Calculated properties

Within SCAN+rVV10, AgAuIn2Se4 (I-4, tetragonal) (remark: doubtful: it includes the strain energy of another functional's geometry) is found to have a formation energy from the elements of -0.4 eV per atom. Within GGA-PBEsol, PbCdSn2Se4 (P2/m, monoclinic) (uniaxial strain ε = -0.75% along [100]) is found to have a mean atomic volume of 26 Å³ per atom.